the gas-phase ion-pair formation e⁻ + SbFBr2 → SbFBr⁺ + Br⁻ + e⁻; B2GP-PLYP-D3(BJ)//ωB97X-D3(BJ) (remark: not checked against measurements); thermochemical threshold energy at 0 K 7.93 eV
the reaction 6 Al(CH3CH(CH2)CH3)3(g) + Ru(CO)4(g) → RuAl6(s) + 9 CH3CH(CH3)CH3(g) + 9 CH3C(CH2)CH3(g) + 4 CO(g); optB88-vdW//rev-vdW-DF2 (remark: this method missed its lab check, putting depositions too far uphill); electronic reaction energy 0.67 eV; reaction free energy with each gas at 1 bar (200 °C) -10.49 eV; reaction free energy with each gas at 1 bar (300 °C) -12.67 eV; reaction free energy with each gas at 1 bar (400 °C) -14.81 eV
zinc-blende BN, substitutional hydrogen impurity at the nitrogen site (HN), q = +1, S = 1/2, n_def = 1 × 10²⁰ cm⁻³, no scattering by free electrons or holes; PBEsol (partly with r2SCAN force constants) + T-matrix and Boltzmann transport (remark: the same calculation in r2SCAN missed its lab check on dopants that give free carriers; the defect's scattering is probably a little low; leaves out scattering by the defect's spin or reorientation; from a small supercell, whose images affect the defect strongly); lattice thermal conductivity at 200 K 504 W/(m K); lattice thermal conductivity at 400 K 253 W/(m K); lattice thermal conductivity at 600 K 215 W/(m K)
Al on Ga's site with added H near the interface of amorphous SiO2 on amorphous InGaZnO4 (model 2), 4.1 Å into the amorphous InGaZnO4 from interface 1; HISS (remark: one site in one model; shallow levels aren't counted); stable charge across the gap of amorphous InGaZnO4 1 e
Ge–Ge bond rupture on H₂O attack in aqueous medium (germanium represented by the cluster GeH(GeH₃)(OH)–GeH₃), direct pathway with no adduct intermediate, in pure water, 3 extra water molecules treated explicitly; LC-ωPBE-D3(BJ)/SMD//B3LYP-D4 (remark: this method missed its lab check; in ωB97M-V/SMD it lies below a neighboring minimum, so is no barrier from that side); Gibbs energy of the second transition state relative to the separated reactants (H transfer, 25 °C) 134.5 kJ/mol
atomic O adsorbed on bare tetragonal W2N(001), of the β-Mo2N type, areal density of adsorbates: 0.68 nm⁻²; RPBE (remark: the same calculation in r2SCAN+rVV10 missed its lab check; the surface is metastable, as it has a lower form); adsorption energy (negative if bound) -6.36 eV; adsorption energy (against half a free O2 molecule) -3.46 eV
a-In–Ga–Zn–O with cation ratio In:Ga:Zn = 1:2:1, O atom (bonded to 1 In, 1 Ga and 1 Zn; to 1 In, 1 Ga and 2 Zn without the defect; 3.40 Å from the defect) at an O vacancy holding one H (charge -1; as H on metal; the missing O was bonded to 1 In and 2 Ga; nearest metals In at 1.6 Å, Ga at 1.7 Å, Ga at 2.0 Å, Zn at 3.4 Å and In at 3.8 Å); HSE06 on r2SCAN geometries (remark: such values missed their lab check; a learned potential made the glass; metals trap two of the electrons, and in HSE06 such forms are almost never as stable as charge +1); quadrupole coupling C_Q of ¹⁷O 4.67 MHz
perovskite phase of CaTiO₃, (110) epilayer, -2% equibiaxial strain, Pnma, pseudocubic axes chosen so that a ≤ b; DFT-LDA (remark: the same calculation in PBEsol on the r2SCAN+rVV10 structure missed its lab check); optical permittivity along a 6.28; optical permittivity along b 6.28; optical permittivity along c 6.31
Si₄O₅N₂/Si(001) interface, O atom (bonded to 2 Si at 1.63 Å with an angle of 154°; 4.5 Å into the amorphous Si4O5N2 from the interface) in a stack; PBEsol ΔSCF on HSE06 geometries (remark: atoms' shifts narrowly missed their lab check; one small model of the interface); core-level O 1s binding-energy shift (relative to the mean line inside the amorphous Si4O5N2) 0.15 eV; initial-state part of the O 1s shift (relative to the mean line inside the amorphous Si4O5N2) 0.13 eV; final-state (screening) part of the O 1s shift (relative to the mean line inside the amorphous Si4O5N2) 0.02 eV
gaseous Ni(CO)2(NH3)⁺, doublet, cation of: amminedicarbonylnickel; ωB97X-D3(BJ); highest Hirshfeld spin population on one carbonyl ligand 0.03; Hirshfeld spin population on the ammine ligand 0.02
methylated a-SiO₂ slab modeling SiOCH, bearing 2.8 Si-CH₃ groups and 1.4 OH groups per nm², reaction O-H* + Si(nBu)(OH)3 → O-Si(nBu)(OH)2* + H2O (Si(nBu)(OH)3 = butyltrihydroxysilane), 1.45 nm² supercell, gas pressure 10 Pa; transition-state theory on HSE06-D3(BJ)//r2SCAN+rVV10 (remark: r2SCAN+rVV10 missed its lab check on sticking probabilities; one patch of a glass that a learned potential made; the slab may have a lower form; with estimated vibrations); Arrhenius activation energy of the reaction from the adsorbed state (250 °C) 1.44 eV; log10 of the rate constant of the reaction from the adsorbed state in s⁻¹ (250 °C) -1.4; log10 of the reverse rate constant in s⁻¹ (250 °C) 2.1; log10 of the reaction probability per collision (250 °C) -10.4
the reaction 1/2 [RhCl(PF3)2]2(g) + 1/4 CH3OH(g) → Rh(s) + 2 PF3(g) + 1/4 CO(g) + HCl(g); r2SCAN+rVV10//rev-vdW-DF2 (remark: this method missed its lab check, putting depositions too far uphill); electronic reaction energy 2.07 eV; reaction free energy with each gas at 1 bar (200 °C) -0.01 eV; reaction free energy with each gas at 1 bar (300 °C) -0.39 eV; reaction free energy with each gas at 1 bar (400 °C) -0.77 eV
Si interstitial impurity inside a free-standing trigonal-prismatic (2H) MoS₂ monolayer; r2SCAN+rVV10 + SOC (remark: the same atoms are lower as another defect; such values missed their lab check); transition level above valence band (+1/0) 0.12 eV; transition level below conduction band (+1/0) 1.61 eV; transition level relative to the vacuum level (+1/0) -6.01 eV; transition level above valence band (0/-1) 1.88 eV; transition level below conduction band (0/-1) -0.15 eV; transition level relative to the vacuum level (0/-1) -4.24 eV
RuO₄ adsorbed on the Ru(0001) surface precovered with 5.9 × 10^14 NH/cm², slab area 1.02 × 10⁻¹⁴ cm² per cell; optB88-vdW//rev-vdW-DF2 (remark: the same calculation in rev-vdW-DF2 missed its lab check on clean surfaces; an adsorbed state may be short-lived); adsorption energy (negative if bound) -4.03 eV
ZrB₂ [P6/mmm], AlB₂-type, (101̄1)[1̄21̄0] shear, other stress components relaxed; r2SCAN meta-GGA; volume change (at 1.4% shear strain) 0.0 %; volume change (at 3.5% shear strain) 0.1 %; volume change (at 7% shear strain) 0.4 %; volume change (at 10.5% shear strain) 1.0 %; volume change (at 14% shear strain) 1.8 %; volume change (at 17.5% shear strain) 2.8 %
intermediate of the gas-phase ligand exchange TiCpCl3 + Al(CH3)3 → Ti(CH3)CpCl2 + Al(CH3)2Cl, singlet state, old and new bonds both present; PW6B95-D3(BJ)//ωB97X-D3(BJ) (remark: not checked against measurements); enthalpy at 298 K relative to the separated reactants -14.9 kJ/mol
the gas-phase dissociative electron attachment e⁻ + ClO3F → ClO3⁻ + F; B2GP-PLYP-D3(BJ)//ωB97X-D3(BJ) (remark: not checked against measurements); thermochemical threshold energy at 0 K -1.47 eV
W(110) surface carrying 28.3 adsorbed hydrogen atoms per nm², with no termination before adsorption, reaction H(g) → H(surface), periodic surface cell, 0.85 nm² in area; RPBE//r2SCAN+rVV10 (remark: r2SCAN+rVV10 missed its lab check); mean reaction energy (from zero up to this coverage) -2.49 eV
vacuum-separated HfO₂ (101) slab containing 8 cation planes and constructed from the non-centrosymmetric orthorhombic structure (space group Pca2_1), polar c axis, 36 Å² surface cell with 4 H₂O adsorbed per face and 1 H⁺ moved from the P+ face to the P− face; r2SCAN+rVV10 (remark: not checked against measurements; some molecules are loosely bound and turn easily; sensitive to the arrangement of H; the k-mesh can miss a band edge); ionisation energy (polarization's positive face) 6.55 eV; ionisation energy (polarization's negative face) 4.95 eV; electron affinity (polarization's positive face) 2.22 eV; electron affinity (polarization's negative face) 0.62 eV; theoretical band gap (counting any surface states) 4.33 eV
Pd at the coincidence interface of Cu(111) with bcc Ta(110), one solute atom per 0.78 nm², matched at 14:10 surface cells, rotated by 10.2°, Ta strained by 3.1% and -2.7%; r2SCAN meta-GGA (remark: not checked against measurements; an idealized interface, with no sites tried inside the Ta; the conductor would break within itself first); free-surface segregation energy from a substitutional site in bulk Cu (negative if bound) (solute on the Cu fracture surface) -0.20 eV
the reaction SiF4* → SiF3* + F* on Si-terminated tetragonal WSi2(112); harmonic transition-state theory on optB88-vdW//rev-vdW-DF2 (remark: the same calculation in rev-vdW-DF2 missed its lab check on barriers; DFT didn't follow the whole path); log10 of the forward rate constant in s⁻¹ (200 °C) 2.1; log10 of the forward rate constant in s⁻¹ (300 °C) 3.7; log10 of the forward rate constant in s⁻¹ (400 °C) 4.8; log10 of the backward rate constant in s⁻¹ (300 °C, per site at unit coverages) -5.1; log10 of the reaction probability per collision from the gas (300 °C) -8.9
solution-phase reaction SiF₄ + H₂O₂ → HF + SiF₃(OOH) (solvent: water), non-ionized species at 1 mol·L⁻¹ in pure water, solvent not modeled explicitly; ωB97M-V/C-PCM//B3LYP-D4 (remark: checked against only a few measurements); Gibbs energy of reaction at 25 °C 49.6 kJ/mol
a-In–Ga–Zn–O with cation ratio In:Ga:Zn = 4:1:1, O atom (bonded to 2 In and 1 Ga; 3.33 Å from the defect) at an O vacancy (charge +2; the missing O was bonded to 3 In and 1 Ga; nearest metals Ga at 2.1 Å, In at 2.5 Å, In at 2.5 Å, In at 2.6 Å and Zn at 2.8 Å); HSE06 on r2SCAN geometries (remark: such values missed their lab check; a learned potential made the glass); quadrupole coupling C_Q of ¹⁷O -3.20 MHz
otherwise hydrogen-terminated Si(001) 2x1 surface, reaction Ge2H6(g) → Ge2H5* + H* (dissociative adsorption) at the two atoms of one dimer (bare Ge and bare Ge), slab model with a 2.36 nm² lateral cell; r2SCAN+rVV10; Ge-Ge distance at the transition state (a bond that the reaction forms) 3.02 Å; H-Ge distance at the transition state (a bond that the reaction forms) 1.66 Å; Ge-H distance at the transition state (a bond that the reaction breaks) 1.84 Å; lower bound on the transition state's imaginary frequency 176 cm-1
wurtzite CdSe, substitutional boron impurity at the cadmium site (BCd); HSE06 hybrid DFT (remark: this method missed its lab check); highest stable charge 1 e; lowest stable charge 0.00 e
bare monoclinic ZrO2(-111), N atom (in C9H24HfN3; bonded to 2 C and Hf) of the adsorbed product of the step Hf(NEtMe)4 → Hf(NEtMe)3* + NEtMe*, coverage 0.75 per nm²; r2SCAN+rVV10 (remark: the product may have lower forms); shortest bond length N-C 1.45 Å; longest bond length N-C 1.46 Å; bond length N-Hf 2.04 Å; height above the adsorbate-free surface's top heavy atom 2.5 Å
4H-SiC [P6₃mc], substitutional platinum impurity at the silicon site (PtSi), h configuration on the Si sublattice, M(q = +2) = 0 μ_B, M(q = +1) = 1 μ_B; HISS + one-dimensional multiphonon theory with HSE06 coupling (remark: such values missed their lab check badly, and real capture can be far faster); direct multiphonon capture cross-section at 300 K (hole capture at charge +1) 7.7e-20 cm²
amorphous InGaZnO₄ generated with a cooling rate of 270 K/ps, O atom (neighbours Ga at 1.82 Å (which has 3 O), Zn at 1.95 Å (4 O), In at 2.18 Å (6 O); 2.9 Å from the defect) at interstitial H (charge -1; as H on metal; nearest metals Ga at 1.6 Å, Ga at 2.3 Å, In at 2.5 Å, Ga at 3.0 Å and Ga at 3.2 Å); LAK ΔSCF on r2SCAN geometries (remark: not checked against measurements; a learned potential made the glass; usually not the lowest form at this charge; without the cell's charged background, about 0.2 eV higher per unit of positive charge); core-level O 1s binding-energy shift (relative to its element's mean in the defect-free film) -0.20 eV
interstitial Bi in amorphous Ti₄₂C₁₇N₄₁, relaxed from the largest voids, site-averaged; r2SCAN meta-GGA (remark: not checked against measurements; a learned potential made the glass; the glass settled further at some sites); solution energy (against bulk Bi) 1.75 eV
amorphous Al₂O₃ surface bearing 7.2 OH groups per nm², reaction O-H* + SiMe2(nBu)(NMe2) → O-SiMe2(nBu)* + HNMe2 (SiMe2(nBu)(NMe2) = butyl(dimethylamino)dimethylsilane), 2.22 nm² supercell, gas pressure 10 Pa; transition-state theory on rev-vdW-DF2//r2SCAN+rVV10 (remark: this method missed its lab check on sticking probabilities; a lower path may exist; one patch of a glass that a learned potential made; the slab has a lower form); Arrhenius activation energy of the reaction from the adsorbed state (250 °C) 0.95 eV; log10 of the rate constant of the reaction from the adsorbed state in s⁻¹ (250 °C) 3.0; log10 of the reverse rate constant in s⁻¹ (250 °C) -1.8; log10 of the reaction probability per collision (250 °C) -7.5
freestanding (100)-oriented rutile TiO₂ (P42/mnm) film 6 cation layers thick, uncapped, biaxial strain: -2%; r2SCAN+rVV10 (remark: not checked against measurements); spacing between cation layers 1 and 2 (counted from the surface, mean of both faces) 2.267 Å; spacing between cation layers 2 and 3 (counted from the surface, mean of both faces) 2.401 Å; spacing between cation layers 3 and 4 (counted from the surface, mean of both faces) 2.316 Å
non-crystalline Si₃N₄ with 4.3 surface NH₂ and 4.3 surface NH per square nanometer, reaction N-H* + MoO2Cl2 → N-MoO2Cl* + HCl at a full inhibitor layer of phenol (bound by phenol → C6H5O* + H*; 1.7 per nm²), less one molecule per cell,, 1.16 nm² supercell, gas pressure 10 Pa; transition-state theory on optB88-vdW//r2SCAN+rVV10 (remark: not checked against measurements; its edge-sharing tetrahedra may be unusually reactive; one patch of a glass that a learned potential made; the slab has a lower form; with estimated vibrations); log10 of the net rate per site in s⁻¹, ignoring competing reactions (250 °C) 3.4; log10 of the net rate per site in s⁻¹, ignoring competing reactions (400 °C) 2.4; log10 of the net rate per site in s⁻¹, ignoring competing reactions (550 °C) 1.7